Calculations on the reaction Rh(EtCp)(chd)* → Rh(EtCp)* + chd* on Rh(211) precovered with 7.9 NH per nm² (1.78 nm² cell, chd: 1,3-cyclohexadiene) with harmonic transition-state theory on r2SCAN+rVV10//rev-vdW-DF2 (remark: the same calculation in rev-vdW-DF2 missed its lab check on clean surfaces' barriers; the slab's lower magnetic state isn't used; may be too fast, as any rise to the separated fragments isn't counted) yield a log10 of the forward rate constant in s⁻¹ (200 °C) of 4.9, a log10 of the forward rate constant in s⁻¹ (300 °C) of 6.0 and a log10 of the forward rate constant in s⁻¹ (400 °C) of 6.8.
With harmonic transition-state theory on RPBE//rev-vdW-DF2, we obtain for the elementary step H2* + Cl* -> HCl* + H* on the Si-terminated HfSi(210) surface (axes b < c < a) (remark: freeing the products takes more than this barrier; a reactant or product has no intact minimum) a log10 of the forward rate constant in s⁻¹ (200 °C, per site at unit coverages) of -3.3, a log10 of the forward rate constant in s⁻¹ (300 °C, per site at unit coverages) of -0.5 and a log10 of the forward rate constant in s⁻¹ (400 °C, per site at unit coverages) of 1.5.
Calculations on Ir(cyclo-CCHCHCHCH)(C2H4)2* → Ir(C2H4)2* + cyclo-CCHCHCHCH* on Ir(100) with harmonic transition-state theory on r2SCAN+rVV10//rev-vdW-DF2 (remark: the same calculation in rev-vdW-DF2 missed its lab check on barriers; an adsorbate's ring lies on the surface, and has nearly left its metal) yield a log10 of the forward rate constant in s⁻¹ (200 °C) of 7.9, a log10 of the forward rate constant in s⁻¹ (300 °C) of 8.8 and a log10 of the forward rate constant in s⁻¹ (400 °C) of 9.4.
With harmonic transition-state theory on r2SCAN+rVV10//rev-vdW-DF2, we obtain for the reaction MoCp(CO)2(NO)* → Mo(cyclo[CCHCHCHCH])(CO)2(NO)* + H* on Mo(321) precovered with 6.6 CO per nm² (1.67 nm² cell) (remark: the same calculation in rev-vdW-DF2 missed its lab check on clean surfaces' barriers; may be too fast, as any rise to the separated fragments isn't counted) a log10 of the forward rate constant in s⁻¹ (200 °C) of -6.4, a log10 of the forward rate constant in s⁻¹ (300 °C) of -3.1, a log10 of the forward rate constant in s⁻¹ (400 °C) of -0.7 and a log10 of the reaction probability per collision from the gas (300 °C, if the layer doesn't block it) of 0.0.
Calculations on the reaction Ru(EtCp)(dmpd)* → Ru(CH3C(CH)CHC(CH2)CH3)(EtCp)* + H* on Ru(10-15) precovered with 11.8 H per nm² (1.69 nm² cell, dmpd: 2,4-dimethylpentadienyl) with harmonic transition-state theory on rev-vdW-DF2 (remark: this method missed its lab check on clean surfaces' barriers; may be too fast, as any rise to the separated fragments isn't counted) yield a log10 of the forward rate constant in s⁻¹ (200 °C) of 13.0, a log10 of the forward rate constant in s⁻¹ (300 °C) of 13.1, a log10 of the forward rate constant in s⁻¹ (400 °C) of 13.1 and a log10 of the reaction probability per collision from the gas (300 °C, if the layer doesn't block it) of 0.0.
With harmonic transition-state theory on RPBE//rev-vdW-DF2, we obtain for the reaction Ta((CH3)3CN)(HN(CH3)2)(N(CH3)2)N* → Ta((CH3)3CN)(N(CH3)2)N* + HN(CH3)2* on N-terminated ε-TaN(10-11) a log10 of the forward rate constant in s⁻¹ (200 °C) of 11.9, a log10 of the forward rate constant in s⁻¹ (300 °C) of 12.5, a log10 of the forward rate constant in s⁻¹ (400 °C) of 13.0 and a log10 of the backward rate constant in s⁻¹ (300 °C, per site at unit coverages) of 6.0.
Calculations on the reaction Cu(hfac)(vtms)* → Cu(hfac)* + vtms* on Al/Cu-terminated η2-CuAl(001) (axes b < c < a) (hfac: hexafluoroacetylacetonate, vtms: vinyltrimethylsilane, SiC5H12) with harmonic transition-state theory on optB88-vdW//rev-vdW-DF2 (remark: the same calculation in rev-vdW-DF2 missed its lab check on barriers; it probably has a faster way to split; only an estimate, as no saddle converged) yield a log10 of the forward rate constant in s⁻¹ (200 °C) of 7.0, a log10 of the forward rate constant in s⁻¹ (300 °C) of 8.1, a log10 of the forward rate constant in s⁻¹ (400 °C) of 8.9, a log10 of the backward rate constant in s⁻¹ (300 °C, per site at unit coverages) of 2.8 and a log10 of the reaction probability per collision from the gas (300 °C) of 0.0.
Calculations on Ni(PF3)2* dissociation to Ni(PF3)* and PF3* on the mixed Ni/Si termination of NiSi(010) (b < a < c setting) with harmonic transition-state theory on r2SCAN+rVV10//rev-vdW-DF2 (remark: the same calculation in rev-vdW-DF2 missed its lab check on barriers) yield a log10 of the forward rate constant in s⁻¹ (200 °C) of 4.9, a log10 of the forward rate constant in s⁻¹ (300 °C) of 6.3, a log10 of the forward rate constant in s⁻¹ (400 °C) of 7.2 and a log10 of the backward rate constant in s⁻¹ (300 °C, per site at unit coverages) of 0.5.